Calculated properties

V_O near the m-HfO$_2$(001)/a-SiO$_2$ interface, in monoclinic HfO$_2$, 0.7 Å from interface 1, at a 2-Hf coordinated site
functional: HSE06
remark: one site in one model; shallow levels aren't counted
stable charge with the Fermi level at the VBM of monoclinic HfO2: 2 e
stable charge with the Fermi level at the CBM of monoclinic HfO2: 0.00 e